Simulation summary

MgGeP2 in P-4m2, no. 115 by r²SCAN => √⟨u²⟩ per Cartesian component for Mg at 0 K 0.059 Å, √⟨u²⟩ per Cartesian component for Ge at 0 K 0.042 Å, √⟨u²⟩ per Cartesian component for P at 0 K 0.051 Å
CaAgF3 in Pnma, no. 62 by r²SCAN => √⟨u²⟩ per Cartesian component for Ag at 0 K 0.051 Å, √⟨u²⟩ per Cartesian component for Ca at 0 K 0.050 Å, √⟨u²⟩ per Cartesian component for F at 0 K 0.076 Å
TlSe-type KInS2 by r²SCAN => √⟨u²⟩ per Cartesian component for K at 0 K 0.066 Å, √⟨u²⟩ per Cartesian component for In at 0 K 0.042 Å, √⟨u²⟩ per Cartesian component for S at 0 K 0.056 Å
Ca2WO5 in C2 by r²SCAN => √⟨u²⟩ per Cartesian component for Ca at 0 K 0.047 Å, √⟨u²⟩ per Cartesian component for W at 0 K 0.030 Å, √⟨u²⟩ per Cartesian component for O at 0 K 0.059 Å
Na4FeO3 in Cc, no. 9 by r2SCAN+U => √⟨u²⟩ per Cartesian component for Na at 0 K 0.067 Å, √⟨u²⟩ per Cartesian component for Fe at 0 K 0.046 Å, √⟨u²⟩ per Cartesian component for O at 0 K 0.063 Å
ordered K0.75Li0.25Si in Pnma, no. 62 by r²SCAN => √⟨u²⟩ per Cartesian component for K at 0 K 0.072 Å, √⟨u²⟩ per Cartesian component for Li at 0 K 0.103 Å, √⟨u²⟩ per Cartesian component for Si at 0 K 0.063 Å
PbS in P6_3mc, no. 186 by r2SCAN+rVV10 => √⟨u²⟩ per Cartesian component for Pb at 0 K 0.040 Å, √⟨u²⟩ per Cartesian component for S at 0 K 0.061 Å
Na2ZnPt2O6 in C2/m by r²SCAN => √⟨u²⟩ per Cartesian component for Na at 0 K 0.064 Å, √⟨u²⟩ per Cartesian component for Zn at 0 K 0.042 Å, √⟨u²⟩ per Cartesian component for Pt at 0 K 0.026 Å, √⟨u²⟩ per Cartesian component for O at 0 K 0.052 Å
Rb6OTe2 in P-3m1, no. 164 by r2SCAN+rVV10 => √⟨u²⟩ per Cartesian component for Rb at 0 K 0.057 Å, √⟨u²⟩ per Cartesian component for O at 0 K 0.071 Å, √⟨u²⟩ per Cartesian component for Te at 0 K 0.047 Å
La2MgPdO6 in P2_1/c, no. 14 by r²SCAN => √⟨u²⟩ per Cartesian component for La at 0 K 0.033 Å, √⟨u²⟩ per Cartesian component for Mg at 0 K 0.047 Å, √⟨u²⟩ per Cartesian component for Pd at 0 K 0.028 Å, √⟨u²⟩ per Cartesian component for O at 0 K 0.057 Å
FeAu3O6 in C2/m, no. 12 by r2SCAN+U => √⟨u²⟩ per Cartesian component for Fe at 0 K 0.039 Å, √⟨u²⟩ per Cartesian component for Au at 0 K 0.028 Å, √⟨u²⟩ per Cartesian component for O at 0 K 0.056 Å
BeSiAsP in Cc, no. 9 by r²SCAN => √⟨u²⟩ per Cartesian component for Be at 0 K 0.066 Å, √⟨u²⟩ per Cartesian component for Si at 0 K 0.046 Å, √⟨u²⟩ per Cartesian component for As at 0 K 0.038 Å, √⟨u²⟩ per Cartesian component for P at 0 K 0.046 Å
MgFe2PdO6 in R3, no. 146 by r2SCAN+U => √⟨u²⟩ per Cartesian component for Mg at 0 K 0.049 Å, √⟨u²⟩ per Cartesian component for Fe at 0 K 0.038 Å, √⟨u²⟩ per Cartesian component for Pd at 0 K 0.028 Å, √⟨u²⟩ per Cartesian component for O at 0 K 0.052 Å
Ba2Gd(CO3)2F3 in Pbcn, no. 60 by r²SCAN => √⟨u²⟩ per Cartesian component for Ba at 0 K 0.037 Å, √⟨u²⟩ per Cartesian component for Gd at 0 K 0.032 Å, √⟨u²⟩ per Cartesian component for C at 0 K 0.052 Å, √⟨u²⟩ per Cartesian component for O at 0 K 0.063 Å, √⟨u²⟩ per Cartesian component for F at 0 K 0.065 Å
BaGaGeH in P3m1, no. 156 by r²SCAN => √⟨u²⟩ per Cartesian component for Ba at 0 K 0.039 Å, √⟨u²⟩ per Cartesian component for Ga at 0 K 0.044 Å, √⟨u²⟩ per Cartesian component for Ge at 0 K 0.044 Å, √⟨u²⟩ per Cartesian component for H at 0 K 0.134 Å
Mn3B4 in Immm, no. 71 by r²SCAN => √⟨u²⟩ per Cartesian component for Mn at 0 K 0.036 Å, √⟨u²⟩ per Cartesian component for B at 0 K 0.053 Å
Be2(BO3)(OH) in Pbca, no. 61 by r²SCAN => √⟨u²⟩ per Cartesian component for Be at 0 K 0.058 Å, √⟨u²⟩ per Cartesian component for H at 0 K 0.128 Å, √⟨u²⟩ per Cartesian component for B at 0 K 0.051 Å, √⟨u²⟩ per Cartesian component for O at 0 K 0.054 Å
ordered Mg0.5Zn0.5O in R-3m, no. 166 by r²SCAN => √⟨u²⟩ per Cartesian component for Mg at 0 K 0.048 Å, √⟨u²⟩ per Cartesian component for Zn at 0 K 0.040 Å, √⟨u²⟩ per Cartesian component for O at 0 K 0.053 Å
SrBi2O6 in P-31m by r²SCAN => √⟨u²⟩ per Cartesian component for Sr at 0 K 0.042 Å, √⟨u²⟩ per Cartesian component for Bi at 0 K 0.030 Å, √⟨u²⟩ per Cartesian component for O at 0 K 0.060 Å
La3CoO6 in Cmc2_1, no. 36 by r2SCAN+U => √⟨u²⟩ per Cartesian component for La at 0 K 0.033 Å, √⟨u²⟩ per Cartesian component for Co at 0 K 0.040 Å, √⟨u²⟩ per Cartesian component for O at 0 K 0.060 Å
Ca5In2P6 in Pbam, no. 55 by r²SCAN => √⟨u²⟩ per Cartesian component for Ca at 0 K 0.053 Å, √⟨u²⟩ per Cartesian component for In at 0 K 0.040 Å, √⟨u²⟩ per Cartesian component for P at 0 K 0.053 Å
KHoBeF6 in P21/m by r²SCAN => √⟨u²⟩ per Cartesian component for K at 0 K 0.064 Å, √⟨u²⟩ per Cartesian component for Ho at 0 K 0.031 Å, √⟨u²⟩ per Cartesian component for Be at 0 K 0.059 Å, √⟨u²⟩ per Cartesian component for F at 0 K 0.065 Å
Sr3Pd2O6 in C2/c, no. 15 by r²SCAN => √⟨u²⟩ per Cartesian component for Sr at 0 K 0.039 Å, √⟨u²⟩ per Cartesian component for Pd at 0 K 0.031 Å, √⟨u²⟩ per Cartesian component for O at 0 K 0.056 Å
Sr4HfO6 in R-3c by r²SCAN => √⟨u²⟩ per Cartesian component for Sr at 0 K 0.041 Å, √⟨u²⟩ per Cartesian component for Hf at 0 K 0.028 Å, √⟨u²⟩ per Cartesian component for O at 0 K 0.060 Å
Ti2FePtSb2 in I-42d, no. 122 by r²SCAN => √⟨u²⟩ per Cartesian component for Ti at 0 K 0.041 Å, √⟨u²⟩ per Cartesian component for Fe at 0 K 0.038 Å, √⟨u²⟩ per Cartesian component for Pt at 0 K 0.028 Å, √⟨u²⟩ per Cartesian component for Sb at 0 K 0.032 Å
Cu2S in P43212 by r²SCAN => √⟨u²⟩ per Cartesian component for Cu at 0 K 0.051 Å, √⟨u²⟩ per Cartesian component for S at 0 K 0.051 Å
Ba2ZnAsN in P2_1/m, no. 11 by r2SCAN+rVV10 => √⟨u²⟩ per Cartesian component for Ba at 0 K 0.040 Å, √⟨u²⟩ per Cartesian component for Zn at 0 K 0.045 Å, √⟨u²⟩ per Cartesian component for As at 0 K 0.045 Å, √⟨u²⟩ per Cartesian component for N at 0 K 0.067 Å
SrNbF7 in P21/m by r²SCAN => √⟨u²⟩ per Cartesian component for Sr at 0 K 0.042 Å, √⟨u²⟩ per Cartesian component for Nb at 0 K 0.035 Å, √⟨u²⟩ per Cartesian component for F at 0 K 0.066 Å
RbI3 in Pnma, no. 62 by r2SCAN+rVV10 => √⟨u²⟩ per Cartesian component for Rb at 0 K 0.062 Å, √⟨u²⟩ per Cartesian component for I at 0 K 0.052 Å
Cs2LiRuCl6 in P-3m1, no. 164 by r2SCAN+rVV10 => √⟨u²⟩ per Cartesian component for Cs at 0 K 0.050 Å, √⟨u²⟩ per Cartesian component for Li at 0 K 0.103 Å, √⟨u²⟩ per Cartesian component for Ru at 0 K 0.040 Å, √⟨u²⟩ per Cartesian component for Cl at 0 K 0.060 Å
spinel CoFe2O4 by r2SCAN+U => √⟨u²⟩ per Cartesian component for Co at 0 K 0.040 Å, √⟨u²⟩ per Cartesian component for Fe at 0 K 0.039 Å, √⟨u²⟩ per Cartesian component for O at 0 K 0.052 Å
SrBi3CuS6 in Pmc2_1, no. 26 by r²SCAN => √⟨u²⟩ per Cartesian component for Sr at 0 K 0.045 Å, √⟨u²⟩ per Cartesian component for Bi at 0 K 0.039 Å, √⟨u²⟩ per Cartesian component for Cu at 0 K 0.056 Å, √⟨u²⟩ per Cartesian component for S at 0 K 0.054 Å